Calculated properties

β-Si3N4(0001) with NH2 and NH coverages of 6.0 and 6.0 nm⁻², gain peak (mostly the symmetric N-H stretch of weakly hydrogen-bonded NH2 bonded to Si) in the infrared difference spectrum (after less before, reacting groups only, field normal to the surface, 20 cm-1 line width) of the step N-H* + SiMe2(NMe2)2 → N-SiMe2(NMe2)* + HNMe2, cell area 1.5 nm²; r²SCAN+rVV10 (remark: such values missed their lab check in r2SCAN+rVV10; the product may have lower forms); harmonic normal-mode frequency: 3463 1/cm
β-Ga2O3 (C2/m), F on O's site next to interstitial H, charge 0, at a 3-fold site of O, C1 symmetry, local vibrational mode: the 2nd highest of 3, mainly a stretch of Ga-H; HSE06 at r²SCAN's lattice; mode frequency (harmonic): 1316 1/cm
α-cristobalite SiO2(101) with a single-silanol density of 4.9 nm⁻², band of the O-H stretch of weakly hydrogen-bonded OH bonded to Si (the lower in wavenumber of 2 such; one mode per cell) at the reacting site after the step O-H* + MoOCl4 → O-MoOCl3* + HCl, cell area 1.6 nm²; rev-vdW-DF2 (remark: such values missed their lab check in r2SCAN+rVV10; the product may have lower forms); harmonic normal-mode frequency: 3521 1/cm
GaN (gallium nitride), H_i, charge +1, C3v symmetry, local vibrational mode: the highest of 2, mainly a stretch of N-H; PBEsol at r²SCAN's lattice; mode frequency (harmonic): 3458 1/cm
4H-silicon carbide, (Ti_Si–H_i) defect complex, 4H polytype, charge -1, Cs symmetry, local vibrational mode: the highest of 3, mainly a stretch of Ti-H; HSE06 at r²SCAN's lattice; mode frequency (harmonic): 1744 1/cm
alpha-Al2O3 (R-3c), C on O's site next to Zr on Al's site, charge -1, C1 symmetry, local vibrational mode: the highest of 2; PBEsol at r²SCAN's lattice (remark: its lab check passed, but had no case like this); mode frequency (harmonic): 1028 1/cm
monoclinic hafnia (No. 14), (C_O–Ti_Hf) defect complex, charge +4, at a 3-fold site of O, C1 symmetry, local vibrational mode: the highest of 3, mainly a stretch of O-C; HSE06 at r²SCAN's lattice (remark: its lab check passed, but had no case like this); mode frequency (harmonic): 1407 1/cm
H-terminated Si(100)-(2×1) (one H per dimer atom), gain peak (mostly the antisymmetric C-H stretch of CH3 bonded to C) in the infrared difference spectrum (after less before, reacting groups only, field normal to the surface, 20 cm-1 line width) of the step Si-H* + Si(nPr)Cl3 → Si-Si(nPr)Cl2* + HCl, cell area 1.2 nm²; r²SCAN+rVV10 (remark: the product may have lower forms); harmonic normal-mode frequency: 3086 1/cm